Simulation summary

At the PBEsol level, rhombohedral CdZn3S2Se2 (R3m) shows a C13 of 41.63 GPa, a C33 of 127.1 GPa, a C44 of 21.15 GPa, a ν (Hill average) of 0.327, a polycrystalline longitudinal sound velocity of 4.460 km/s and a polycrystalline transverse sound velocity of 2.262 km/s. At the r2SCAN level, tetragonal V2MoRu (P4/mmm) shows a C13 of 153.2 GPa, a C33 of 475.0 GPa, a C44 of 98.49 GPa, a ν (Hill average) of 0.299, a polycrystalline longitudinal sound velocity of 6.836 km/s and a polycrystalline transverse sound velocity of 3.662 km/s. At the PBEsol level, trigonal Ba3Se2Te (P-3m1) shows a C13 of 28.15 GPa, a C33 of 55.73 GPa, a C44 of 29.95 GPa, a ν (Hill average) of 0.264, a polycrystalline longitudinal sound velocity of 3.546 km/s and a polycrystalline transverse sound velocity of 2.009 km/s. According to PBEsol, rhombohedral Sc2InGaN4 (R-3m) has a C13 of 104.0 GPa, a C33 of 388.2 GPa, a C44 of 82.41 GPa, a ν (Hill average) of 0.292, a polycrystalline longitudinal sound velocity of 7.405 km/s and a polycrystalline transverse sound velocity of 4.014 km/s. At the PBEsol level, tetragonal MoNi2Ru (P4/mmm) shows a C13 of 207.8 GPa, a C33 of 370.5 GPa, a C44 of 168.9 GPa, a direction-averaged Drude plasma frequency of 6.471 eV, a ħω_p,ab of 6.787 eV and an intraband plasma frequency ω_p (E ∥ c) of 5.787 eV. According to HSEsol, rhombohedral BaInPdCd (R3m) has a C13 of 23.23 GPa, a C33 of 50.09 GPa, a C44 of 17.02 GPa, a ν (Hill average) of 0.305, a polycrystalline longitudinal sound velocity of 3.195 km/s and a polycrystalline transverse sound velocity of 1.692 km/s. At the PBEsol level, rhombohedral SrAu2Al (R-3m) shows a C13 of 37.91 GPa, a C33 of 77.46 GPa, a C44 of 18.80 GPa, a direction-averaged Drude plasma frequency of 6.020 eV, a ħω_p,ab of 7.046 eV and a direction-averaged ρλ of 12.44 10⁻¹⁶ Ω m². According to BEEF-vdW, trigonal Ge2Y2S5 (P-3m1) has a C13 of 12.68 GPa, a C33 of 36.91 GPa, a C44 of 5.59 GPa and a ν (Hill average) of 0.291. According to PBEsol, rhombohedral LuNiF6 (R-3) has a C13 of 14.33 GPa, a C33 of 70.05 GPa, a C44 of 20.64 GPa, a max. atomic spin moment m_s of 0.823 Bohr magnetons, a ν (Hill average) of 0.118 and a polycrystalline longitudinal sound velocity of 2.587 km/s. At the HSE06 level, rhombohedral BaZn2Al (R-3m) shows a C13 of 18.07 GPa, a C33 of 65.65 GPa, a C44 of 12.78 GPa, a ν (Hill average) of 0.289, a polycrystalline longitudinal sound velocity of 3.700 km/s and a polycrystalline transverse sound velocity of 2.014 km/s. According to HSE06, tetragonal Hf3Cu (P4/mmm) has a C13 of 83.16 GPa, a C33 of 167.6 GPa, a C44 of 66.54 GPa, a ν (Hill average) of 0.277, a polycrystalline longitudinal sound velocity of 3.924 km/s and a polycrystalline transverse sound velocity of 2.180 km/s. According to r2SCAN, Ca2GdO3 (P-3m1) (remark: not the ground state) has a C13 of 80.57 GPa, a C33 of 229.4 GPa, a C44 of 92.49 GPa, a max. atomic spin moment m_s of 7.028 Bohr magnetons, a ν (Hill average) of 0.234 and a polycrystalline longitudinal sound velocity of 6.502 km/s. According to PBEsol, rhombohedral Sc2MgSe4 (R3m) has a C13 of 42.14 GPa, a C33 of 81.25 GPa, a C44 of 16.65 GPa, a ν (Hill average) of 0.396, a polycrystalline longitudinal sound velocity of 4.367 km/s and a polycrystalline transverse sound velocity of 1.809 km/s. According to PBEsol, Zr2Cu3Ga (R-3m) has a C13 of 91.24 GPa, a C33 of 224.1 GPa, a C44 of 60.58 GPa, a max. atomic spin moment m_s of 0.524 Bohr magnetons, a ν (Hill average) of 0.299 and a polycrystalline longitudinal sound velocity of 5.213 km/s. At the HSE06 level, tetragonal TaPd2 (I4/mmm) shows a C13 of 154.2 GPa, a C33 of 379.8 GPa, a C44 of 90.31 GPa and a ν (Hill average) of 0.356. At the PBEsol level, trigonal ordered AlP0.875As0.125 (P3m1) shows a C13 of 44.70 GPa, a C33 of 168.2 GPa, a C44 of 35.11 GPa, a ν (Hill average) of 0.283, a hardness (Vickers, empirical estimate) of 6.518 GPa and a polycrystalline longitudinal sound velocity of 7.489 km/s.